First-principles data

| compound | symmetry | system | functional | electron work function [eV] |
|---|---|---|---|---|
| Co-Pt-Pd-Ni compound CoPtPdNi | No. 119 | (100)-oriented surface, 3.8 Å thin film | BLYP | 4.79 |
| NbAu2Zn3 | P4/mmm | (101) surface, 8.3 Å film | WC | 4.63 |
| MgPdF4 | - | (010) film, about 13 Å thick ({110} on the underlying tetragonal axes), with Cl for the outermost F | DFT-PBEsol | 7.14 |
| vanadium molybdenum chromium nitride VMo₂CrN₄ | No. 187 | (112̄0)-oriented surface, 5.5 Å thin film | DFT-r2SCAN | 4.13 |